monoclinic (NO)(PF6) in No. 8 was studied in HSE06+D3, where its volume equals 12.4 Å³/atom.